Simulation summary

At the r²SCAN level, Al₈Cu₄Y (space group I4/mmm) shows an energy liberated on incorporation of F₂ of 10.71 eV per molecule and a relative mass taken up as F₂ in the first step of 10.2 %.